Simulation summary

DFT (r2SCAN) gives Sb3Te2 (11-20) (R-3m) (10.5 Å thick layer) an E_surf of 0.4 J/m². PBEsol+SOC gives LaCo2 (11-20) (P6/mmm) (5.8 Å thick layer) a D(E) averaged from about 0.2 eV below to about 0.2 eV above E_F of 1.471 states/eV per atom, a maximum local spin moment of 1.272 Bohr magnetons and a highest atom-resolved orbital moment m_L in absolute value of 0.116 Bohr magnetons.